| Crystal | System | Functional | Remark | Result |
|---|---|---|---|---|
| yttrium-doped ZrO₂ in the polar Pca2_1 phase, Y on 6.25% of cation sites with compensating V_O on 1.56% of O sites | (001) film, 0% biaxial strain, Zr₃₀Y₂O₆₃ SQS cell, single domain, axis 1 = long axis, axis 3 ∥ P (fluorite reference) | DFT (LDA) | not checked against measurements | effective d33 of a film clamped by its substrate, along the film normal -4.40 pm/V |
| scandium-doped ZrO₂ in the polar Pca2_1 phase, Sc on 6.25% of cation sites with compensating V_O on 1.56% of O sites | (111) film, 0% biaxial strain, Zr₃₀Sc₂O₆₃ SQS cell, single domain, axis 1 = long axis, axis 3 ∥ P (fluorite reference) | DFT (LDA) | not checked against measurements | effective d33 of a film clamped by its substrate, along the film normal -1.08 pm/V |
| polar orthorhombic (Pca21) ZrO2 with Lu on 6.25% of the cation sites and compensating vacancies on 1.56% of the O sites | (001) film at -2% biaxial strain, one quasi-random Zr30Lu2O63 cell, single domain, axis 1 the long one and 3 along the polarization as counted from fluorite | DFT (LDA) | not checked against measurements; functionals disagree widely | effective d33 of a film clamped by its substrate, along the film normal -2.42 pm/V |
| polar orthorhombic (Pca21) ZrO2 with Y on 12.5% of the cation sites and compensating vacancies on 3.12% of the O sites | (001) film at +2% biaxial strain, one quasi-random Zr28Y4O62 cell, single domain, axis 1 the long one and 3 along the polarization as counted from fluorite | r2SCAN+rVV10 | not checked against measurements; a more distorted form of the stress-free polar phase is lower | effective d33 of a film clamped by its substrate, along the film normal -5.10 pm/V |
| Pca2₁ ZrO₂ with Y on 9.38% and V on 9.38% of the cation sites | σ = 0, Zr₂₆Y₃V₃O₆₄ SQS (one configuration), monodomain, direction 1 = longest axis, direction 3 = +P defined from the fluorite structure | DFT (r2SCAN) | not checked against measurements; the polar phase is strongly distorted; functionals disagree widely | d33,f of a substrate-clamped film along the c axis -14.53 pm/V |
| ytterbium-doped ZrO₂ in the polar Pca2_1 phase, Yb on 12.5% of cation sites with compensating V_O on 3.12% of O sites | σ = 0, Zr₂₈Yb₄O₆₂ SQS (one configuration), monodomain, direction 1 = longest axis, direction 3 = +P defined from the fluorite structure | hybrid DFT (HSE06) | not checked against measurements; the polar phase is strongly distorted; functionals disagree widely | d33,f of a substrate-clamped film along the c axis -0.62 pm/V |
| nitrogen-doped polar orthorhombic ZrO₂ (space group Pca2_1), N on 3.12% of anion sites, compensating V_O on 1.56% of O sites | Zr₃₂O₆₁N₂ supercell, 0% biaxial strain in the (111) film plane, monodomain, long axis in direction 1 and fluorite-referenced polarization in direction 3 | r2SCAN+rVV10 | not checked against measurements | effective d33 of a film clamped by its substrate, along the film normal -1.79 pm/V |
| w-GaN:Gd with Gd at 33.3% of cation sites | (0001)-oriented film at -2% biaxial strain, single Ga₃₂Gd₁₆N₄₈ special quasirandom structure, monodomain | r2SCAN+rVV10 | this method missed its lab check | effective d33 of a film clamped by its substrate, along the film normal 3.96 pm/V |
| w-ZnO:Mg with Mg at 33.3% of cation sites | (0001)-oriented film at -3% biaxial strain, single Zn₃₂Mg₁₆O₄₈ special quasirandom structure, monodomain | r2SCAN+rVV10 | this method missed its lab check | effective d33 of a film clamped by its substrate, along the film normal 3.89 pm/V |
| aluminum-doped ZrO₂ in the polar Pca2_1 phase, Al on 6.25% of cation sites with compensating V_O on 1.56% of O sites | (001) film, -2% biaxial strain, Zr₃₀Al₂O₆₃ SQS cell, single domain, axis 1 = long axis, axis 3 ∥ P (fluorite reference) | DFT (PBEsol) | not checked against measurements; functionals disagree widely | effective d33 of a film clamped by its substrate, along the film normal -1.31 pm/V |
| w-Al₀.₇₅Sc₀.₂₅N:La with La at 8.33% of cation sites | (0001)-oriented film at +2% biaxial strain, single Al₃₂Sc₁₂La₄N₄₈ special quasirandom structure, monodomain | DFT (LDA) | the same calculation in r2SCAN+rVV10 missed its lab check | effective d33 of a film clamped by its substrate, along the film normal 17.16 pm/V |
| wurtzite Al0.67Sc0.33N with Y on 8.33% of the cation sites | (0001) film at 0% biaxial strain, one quasi-random Al28Sc16Y4N48 cell, single domain | DFT (r2SCAN) | the same calculation in r2SCAN+rVV10 missed its lab check | effective d33 of a film clamped by its substrate, along the film normal 12.73 pm/V |